We ran PBE on rhombohedral Pb<sub>3</sub>CdSe<sub>4</sub> (R-3m) and found that its direction-averaged hole mass m<sub>h</sub> (harmonic mean) is 0.222 m_0.
When rhombohedral yttrium monoaluminate (YAlO<sub>3</sub>) (R-3c) is calculated with BLYP, the direction-averaged hole mass m<sub>h</sub> (harmonic mean) is 0.969 m_0.
We ran mBJ on cubic AlLaO<sub>3</sub> (Pm-3m) (remark: doubtful) and found that its direction-averaged hole mass m<sub>h</sub> (harmonic mean) is 1.740 m_0.
We ran r2SCAN on trigonal ZrSnSe<sub>2</sub>S<sub>2</sub> (P3m1) (periodic 4/4 multilayer) (remark: doubtful) and found that its direction-averaged hole mass m<sub>h</sub> (harmonic mean) is 0.293 m_0.
When orthorhombic hafnium titanate (HfTiO<sub>4</sub>) (P2<sub>1</sub>2<sub>1</sub>2) is calculated with PBEsol (remark: doubtful), the direction-averaged hole mass m<sub>h</sub> (harmonic mean) is 2.162 m_0.
When tetragonal SrCaH<sub>4</sub> (P4/nmm) (periodic 2/2 multilayer) is calculated with PBE+D3(BJ), the direction-averaged hole mass m<sub>h</sub> (harmonic mean) is 0.298 m_0, the G<sub>VRH</sub> is 28.56 GPa, the Young's modulus (Voigt–Reuss–Hill average) is 69.68 GPa, the Poisson's ratio (Voigt–Reuss–Hill average) is 0.220, the longitudinal sound velocity v<sub>l</sub> (polycrystalline) is 5.628 km s⁻¹ and the transverse elastic wave velocity in the polycrystal is 3.373 km s⁻¹.
We ran LDA on tetragonal NaLaTiSnO<sub>6</sub> (P4/mmm) (periodic 2/2 multilayer) (remark: doubtful) and found that its direction-averaged hole mass m<sub>h</sub> (harmonic mean) is 1.877 m_0.
When tetragonal Ba<sub>2</sub>TeSe (P4/nmm) (periodic 2/2 multilayer) is calculated with PBE, the direction-averaged hole mass m<sub>h</sub> (harmonic mean) is 0.381 m_0.
When trigonal Sc<sub>2</sub>AlGaN<sub>4</sub> (P3m1) (periodic 1/1 multilayer) is calculated with PBE, the direction-averaged hole mass m<sub>h</sub> (harmonic mean) is 4.818 m_0.
We ran TPSS on hexagonal TiSi<sub>2</sub>C<sub>3</sub> (P6<sub>3</sub>mc) and found that its direction-averaged hole mass m<sub>h</sub> (harmonic mean) is 0.800 m_0.
When half-Heusler TiNiGe (F-43m) is calculated with PBE, the direction-averaged hole mass m<sub>h</sub> (harmonic mean) is 0.891 m_0 and the maximum zone-centre phonon frequency ω<sub>max</sub> of the modelled cell is 263.9 cm^-1.
We ran PBE on Pb3CdSe2S2 (R-3m) (4 + 4 superlattice) and found that its direction-averaged hole mass m<sub>h</sub> (harmonic mean) is 0.279 m_0.
When trigonal MgZnO<sub>2</sub> (P3m1) (periodic 2/2 multilayer) is calculated with PBE, the direction-averaged hole mass m<sub>h</sub> (harmonic mean) is 0.846 m_0.
When Al2PAs (R3m) is calculated with LDA, the direction-averaged hole mass m<sub>h</sub> (harmonic mean) is 0.275 m_0.
We ran LDA on rhombohedral AlGaPAs (R3m) and found that its direction-averaged hole mass m<sub>h</sub> (harmonic mean) is 0.201 m_0.
We ran MS2 on monoclinic Na<sub>2</sub>BiSbS<sub>3</sub>Te (Cm) (periodic 1/1 multilayer) and found that its direction-averaged hole mass m<sub>h</sub> (harmonic mean) is 0.664 m_0.
When monoclinic PdBrCl (Cc) (periodic 1/1 multilayer) is calculated with rev-vdW-DF2, the direction-averaged hole mass m<sub>h</sub> (harmonic mean) is 1.818 m_0.
We ran AM05 on trigonal Sc<sub>2</sub>InN<sub>3</sub> (P3m1) and found that its direction-averaged hole mass m<sub>h</sub> (harmonic mean) is 0.662 m_0.
When tetragonal GaBIn<sub>2</sub>P<sub>4</sub> (P-4m2) (periodic 1/1 multilayer) is calculated with MS2, the direction-averaged hole mass m<sub>h</sub> (harmonic mean) is 0.230 m_0.
We ran PBE+D3(BJ) on monoclinic Al<sub>2</sub>AsPS<sub>4</sub>Se<sub>4</sub> (P2) (periodic 1/1 multilayer) and found that its direction-averaged hole mass m<sub>h</sub> (harmonic mean) is 0.895 m_0.
When triclinic Ge<sub>2</sub>SnSiO<sub>8</sub> (P1) (periodic 2/2 multilayer) is calculated with PBE, the direction-averaged hole mass m<sub>h</sub> (harmonic mean) is 3.734 m_0.
When ScGaInN3 (Pc) (2 + 2 superlattice) is calculated with PBEsol (remark: doubtful), the direction-averaged hole mass m<sub>h</sub> (harmonic mean) is 0.545 m_0.
We ran PBEsol on Sr2TiSnO6 (P4/mmm) (remark: doubtful) and found that its direction-averaged hole mass m<sub>h</sub> (harmonic mean) is 1.084 m_0.
We ran TPSS on tetragonal Cs<sub>2</sub>IBr (P4/mmm) (periodic 1/1 multilayer) and found that its direction-averaged hole mass m<sub>h</sub> (harmonic mean) is 0.787 m_0.